Computed values

LiYTe2 in P4/mmm, No. 123 by GGA-PBEsol -> elastic modulus C13 19.85 GPa, elastic modulus C33 136.5 GPa, elastic modulus C44 16.33 GPa, polycrystalline Poisson's ratio ν (Hill average) 0.276, longitudinal wave speed cL in a polycrystal 3.956 km/s, speed of sound (shear waves, polycrystal) 2.200 km/s
La2PdCu in P4/mmm by optB88-vdW -> elastic modulus C13 50.13 GPa, elastic modulus C33 83.73 GPa, elastic modulus C44 13.76 GPa, polycrystalline Poisson's ratio ν (Hill average) 0.382, longitudinal wave speed cL in a polycrystal 3.375 km/s, speed of sound (shear waves, polycrystal) 1.478 km/s